Simulation summary

Calculations on Ag2Au9Sn (P4/mmm, tetragonal) with r²SCAN yield a 4d orbital population per Ag atom (occupied states) of 9.9, a centroid of the occupied Ag 4d PDOS (E_F = 0) of -4.55 eV, a 5d orbital population per Au atom (occupied states) of 9.8, a centroid of the occupied Au 5d PDOS (E_F = 0) of -4.41 eV, a 5s orbital population per Sn atom (occupied states) of 1.7 and a centroid of the occupied Sn 5s PDOS (E_F = 0) of -7.32 eV.
Calculations on Ca2ScPd5Zn2 (P4/mbm) with r²SCAN yield a formation enthalpy of -0.71 eV/atom.
Calculations on Zr3TaNi2 (Fmm2, orthorhombic) with r²SCAN yield a modulus of rigidity (G) of 30.9 GPa, a modulus of elasticity in tension of 86.5 GPa, a Poisson coefficient of 0.40, a ρ of 9.08 g cm⁻³, a bulk modulus of 146 GPa and a universal elastic anisotropy (A_U) of 1.4.
Calculations on AgCuPtF6 (P42nm) with r²SCAN+U yield a distance between the nearest platinum and fluorine atoms of 1.97 Å, a distance between the nearest copper and fluorine atoms of 2.15 Å and a distance between the nearest silver and fluorine atoms of 2.30 Å.
With r²SCAN, we obtain for Ba3Pt4In7 (C2/m) a 5p orbital population per In atom (occupied states) of 2.1 and a centroid of the occupied In 5p PDOS (E_F = 0) of -2.88 eV.
With r²SCAN+rVV10, we obtain for La4Sb2N (I4/mmm, tetragonal) a magnetic moment of 0.28 μ_B/atom.
Calculations on NiCu2Au2 (C2/m, monoclinic) with r²SCAN yield an imaginary dielectric function ε_2 (interband only) at 3 eV of 9.4 and an imaginary dielectric function ε_2 (interband only) at 5 eV of 5.1.
Calculations on Zr6VGa2 (P-62m, hexagonal) with r²SCAN yield an ε′(633 nm) of -1.7 and an ε_2 at 633 nm of 22.
With r²SCAN, we obtain for Sc8ZrN6 (R-3, rhombohedral) a ρλ figure of merit along the worst transport axis of 79.9 ×10⁻¹⁶ Ω m².
With r²SCAN+rVV10, we obtain for ordered Ba2AsBr0.75Cl0.25 (R-3m, rhombohedral) a 5p orbital population per Ba atom (occupied states) of 6.0, a barium 5p band centre (filled states only, valence band top at zero) of -12.91 eV, a 4s orbital population per As atom (occupied states) of 1.8, an arsenic 4s band centre (filled states only, valence band top at zero) of -8.30 eV, a 4p orbital population per As atom (occupied states) of 5.0 and an arsenic 4p band centre (filled states only, valence band top at zero) of -0.36 eV.
Calculations on gamma-Y2Si2O7 with r²SCAN yield a single-crystal elastic constant C44 of 64.4 GPa, a single-crystal elastic constant C55 of 92.5 GPa, a single-crystal elastic constant C66 of 85.0 GPa, a single-crystal elastic constant C15 of -7.2 GPa, a single-crystal elastic constant C25 of -16.8 GPa and a single-crystal elastic constant C35 of 35.4 GPa.
With r²SCAN+rVV10, we obtain for CrS6F2 (C2/m, monoclinic) a nearest-neighbour S–S distance of 2.05 Å and a distance between the nearest chromium and fluorine atoms of 2.08 Å.
With r²SCAN, we obtain for MgZn4In (F-43m, cubic) (remark: metallic, and in good metals electrons carry most of the heat) a bulk-to-shear modulus ratio of 12.4, a longitudinal sound velocity of 3.42 km/s, a shear-wave speed c_s of 0.92 km/s, an average speed of sound of 1.05 km/s, a T_Debye of 122 K and a κ_ph,min of 0.44 W/mK.
Calculations on NiFeN (P4/mmm, tetragonal) with r²SCAN yield an average QTAIM charge of Ni of 0.29 e, an average QTAIM charge of Fe of 1.12 e and an average QTAIM charge of N of -1.41 e.
Calculations on Sr2YNi2GaO7 (Ima2, orthorhombic) with r²SCAN+U yield a highest spin moment in any atom-centred sphere of 1.61 Bohr magnetons and an E(best non-AM order) − E(best AM order) of -1.9 meV per magnetic atom.
With r²SCAN, we obtain for Ti2MnRh (P4/mmm, tetragonal) a Ti 3d projected DOS at the Fermi level (states/eV per Ti atom) of 0.16, a Mn 3d projected DOS at the Fermi level (states/eV per Mn atom) of 0.11 and a Rh 4d projected DOS at the Fermi level (states/eV per Rh atom) of 0.20.
Calculations on CaAsS3 (P21/c, monoclinic) with r²SCAN yield a convex hull distance ΔE_hull of 53 meV per atom, an atomization energy per atom of 3.78 eV/atom and a ρ of 2.98 g cm⁻³.
Calculations on NbMo5 (C2/m, monoclinic) with r²SCAN yield an incompressibility of 256 GPa.
With r²SCAN, we obtain for MnRh4Al3 (I4/mmm, tetragonal) an intraband plasma frequency of 4.28 eV, a Fermi-surface rms average of v_F of 7.83 ×10⁵ m/s, a λ × ρ_0 of 21.4 ×10⁻¹⁶ Ω m², a lowest plasma frequency ω_p of 3.94 eV, a largest principal plasma frequency of 4.43 eV and a figure of merit ρλ along the optimal transport axis of 20.0 ×10⁻¹⁶ Ω m².
Calculations on Mg8Pd2Au (C2/m, monoclinic) with r²SCAN yield an atomic volume of 19.0 Å^3/atom.
With r²SCAN, we obtain for ScHf (P-6m2, hexagonal) a bare intraband plasma frequency ħω_p of 3.52 eV, an energy of the lowest-lying plasmon of 8.27 eV, a solar absorptance of an opaque sample of 45 %, a T_lum (film thickness 10 nm) of 21 %, a spectral width of the hyperbolic regime of 0.00 eV and a mean imaginary part of the interband dielectric function from 800 to 2500 nm of 27.
Calculations on Sr2SnVO6 (P21/c, monoclinic) with r²SCAN+U shifted to the HSE06 gap yield an energy at which direct absorption first reaches 1 per micrometre of 2.95 eV, a computed onset–gap separation (E_onset − E_gap) of 0.18 eV, an energy at which direct absorption first reaches 10 per micrometre of 3.08 eV, an absorption coefficient at 589 nm from direct transitions of 0.00 per μm and a limiting efficiency of a 0.5-micrometre-thick solar cell based on the direct absorption spectrum of 3.6 %.
Calculations on AuZr6N4 (Cmcm, orthorhombic) with r²SCAN yield an intensity reflection coefficient at 450 nm of 48 %, an intensity reflection coefficient at 550 nm of 54 %, an intensity reflection coefficient at 633 nm of 58 % and an intensity reflection coefficient at 650 nm of 59 %.
With r²SCAN, we obtain for Zr2TiSnO8 (P2, monoclinic) a single-crystal elastic constant C11 of 302 GPa, a single-crystal elastic constant C12 of 167 GPa, a single-crystal elastic constant C13 of 170 GPa, a single-crystal elastic constant C22 of 248 GPa, a single-crystal elastic constant C23 of 96.1 GPa and a single-crystal elastic constant C33 of 319 GPa.